rock-salt barium telluride / PBE / electron band mass: 0.37 mₑ
ordered ScCd0.5Hg0.5InC2 (space group P-4m2), 1 + 1 superlattice / PBE (remark: doubtful: the gap is so narrow that the bands may be inverted) / electron band mass: 0.21 mₑ
LaYH2O4 (space group P-1), 2 + 2 superlattice / PBE / electron band mass: 0.51 mₑ
tungsten sulfoselenide (space group P-3m1), 2 + 2 superlattice / LDA / electron band mass: 0.47 mₑ
potassium tetrafluoroaluminate (space group I-4m2) / PBEsol / electron band mass: 0.58 mₑ
ScInGaAlO6 (space group R3), 1 + 1 superlattice / vdW-DF-cx / electron band mass: 0.35 mₑ
ordered Cs0.5K0.5SnI3 (space group P4/mmm), 1 + 1 superlattice / LAK / electron band mass: 0.12 mₑ
BaSrZnMoO6 (space group R-3m), 2 + 2 superlattice / LDA / electron band mass: 1.44 mₑ
half-Heusler TiNiSi / TASK / electron band mass: 0.90 mₑ
ordered ZnSe0.5Te0.5 (space group P-4m2) / PBEsol / electron band mass: 0.09 mₑ
yttrium niobate (space group I-4m2) / PBE (remark: doubtful) / electron band mass: 0.48 mₑ
YGaSc4N6 (space group P2/m), 1 + 1 superlattice / PBE / electron band mass: 0.23 mₑ
CuPt-ordered Ga0.5Al0.5As / mBJ / electron band mass: 0.11 mₑ
ordered PbHf0.5Zr0.5O3 (space group P4mm), 1 + 1 superlattice / LDA / electron band mass: 0.32 mₑ
Ga3PAs2 (space group I-4m2) / PBE / electron band mass: 0.04 mₑ
cubic tungsten trioxide / LAK (remark: doubtful) / electron band mass: 0.29 mₑ; vs lab value: WO3 (P21/c): electron mass 0.9 m_e (298 K, approximate value)
AlGaP2O8 (space group C2), 1 + 1 superlattice / LDA / electron band mass: 0.55 mₑ
Zr2SiGeO8 (space group I-4) / r2SCAN (remark: doubtful) / electron band mass: 1.86 mₑ
Li2SrTaNbO7 (space group I4mm), 1 + 1 superlattice / revPBE / electron band mass: 0.43 mₑ
ordered Al0.25In0.5Ga0.25N (space group Pm), 2 + 2 superlattice / PBE / electron band mass: 0.10 mₑ
CsSnClI2 (space group Pmmm) / AM05 / electron band mass: 0.80 mₑ
Sc2O3 (space group P-3m1) / PBEsol / electron band mass: 0.92 mₑ
ordered ZnS0.5Te0.25Se0.25 (space group P-4m2), 3 + 3 superlattice / PBE / electron band mass: 0.14 mₑ
La2ScAlO6 (space group P4/mmm), 1 + 1 superlattice / r2SCAN / electron band mass: 0.62 mₑ